DFT results

r2SCAN+rVV10 run on Rb2HgO2 (110) on antimony telluride (0001) finished: W_sep = 0.291 J/m2, shortest nearest-neighbour distance across the interface = 3.37 angstrom, interfacial dipole = -0.571 eV
r2SCAN+rVV10 run on zinc metagermanate (0001) on CaZn2As2 (0001) finished: W_sep = 1.06 J/m2, shortest nearest-neighbour distance across the interface = 2.05 angstrom, interfacial dipole = -0.511 eV
r2SCAN+rVV10 run on zinc tin phosphide (100) on BaHfN2 (001) finished: W_sep = 1.18 J/m2, shortest nearest-neighbour distance across the interface = 1.69 angstrom, interfacial dipole = 3.43 eV
r2SCAN+rVV10 run on dihafnium sulfide (0001) on hexagonal copper aluminum oxide (10-10) (remark: this method failed a lab check: work of separation) finished: W_sep = 3.32 J/m2